At the MACE-MPA-0 (machine-learned potential) level, Ti₂NbRu₃ intermetallic (P4/mmm, no. 123) shows an enthalpy of formation of -0.58 eV atom⁻¹.
At the DFT-HSE06 level, Pb₄CdTeS₄ (Immm, no. 71) (remark: doubtful: the cell and its end members may not have kept one structure) shows a mixing enthalpy with respect to Immm Pb₄CdTe₅ and Immm Pb₄CdS₅ of 34.64 meV per atom.
According to DFT-r2SCAN, a (001)-oriented surface of Ti₅TaRu₆ intermetallic (Immm, no. 71) (d_slab = 6.5 Å) has a workfunction of 4.60 eV.
According to DFT-r2SCAN, Zn substituting for In in AgCuInGaSe4 (I-4) (1 in 4) has a calculated maximum bandgap in the neighbourhood of the Fermi energy of 0.488 eV and a calculated energy gap between occupied and unoccupied states of 0.000 eV.
At the DFT-HSE06 level, Mg2HfTi3O10 (Cm) shows a calculated maximum bandgap in the neighbourhood of the Fermi energy of 4.707 eV and a calculated energy gap between occupied and unoccupied states of 4.707 eV.
At the WC level, Ag substituting for Ti in TiNb₃C₂As₂ (P3m1, no. 156) (1 in every 4 substituted) shows a near-Fermi-level density of states (DOS, window half-width ≈ 0.4 eV) of 0.340 states/eV per atom.
At the DFT-r2SCAN level, barium copper gallium germanide (Ba₂CuGa₃Ge₄) (P-4m2, no. 115) shows a near-Fermi-level density of states (DOS, window half-width ≈ 0.4 eV) of 0.299 states/eV per atom.
According to DFT-PBEsol, Ca4FeNi2C5 (C2/m) (remark: not the ground state) has a mean separation ⟨d⟩ between nickel and its 2 closest neighbors of 1.802 Å.
According to DFT-PBEsol, vanadium hafnium tantalum carbide (VHf₄TaC₆) (P1, no. 1) has a near-Fermi-level density of states (DOS, window half-width ≈ 0.4 eV) of 0.317 states/eV per atom.
At the DFT-HSE06 level, V7WMo4Pd4 (I4mm) shows a calculated energy band gap of 0.00 eV.
According to DFT-PBEsol, Ba₃Sr₃S₂Te₂Se₂ (P2/m, no. 10) has a bulk modulus of 41 GPa.
At the WC level, neutral antisite Br on the Cl sublattice in a sheet of Bi₂O₂ClBr (-2% in-plane biaxial strain, 24-atom supercell) shows an EA of 4.48 eV.